Computed values

With HSE06 ΔSCF on r2SCAN+rVV10 geometries, we obtain for a C atom (bonded to 3 H and Si; one of 3 alike) of intact adsorbed SiMe3(NMe2) on bare a-InGaZnO4 (areal coverage of 0.86 per square nanometer) (remark: its lab check passed, but had no case like this; one small patch, and a learned potential made the glass) a C 1s binding energy (referenced to the vacuum level of the adsorbate-free surface, calibrated to one measured line) of 290.09 eV.
Calculations on the reaction O-SiMe3* + N2O → O-SiMe2(OMe)* + N2 (oxidant's insertion; following O-H* + SiMe3(NMe2) → O-SiMe3* + HNMe2; the grafted Si is bonded to one O of the surface) on hydroxylated α-cristobalite SiO2(101) with 4.9 single silanols per nm² (cell cross-section 1.63 nm² parallel to the surface) with transition-state theory on RPBE//r2SCAN+rVV10 (remark: not checked against measurements) yield a log10 of the number of barrier crossings per second per free site from the gas at 1 Torr, 100 °C of -36.7, a log10 of the number of barrier crossings per second per free site from the gas at 1 Torr, 200 °C of -28.5, a log10 of the number of barrier crossings per second per free site from the gas at 1 Torr, 300 °C of -23.1 and a log10 of the number of barrier crossings per second per free site from the gas at 1 Torr, 400 °C of -19.3.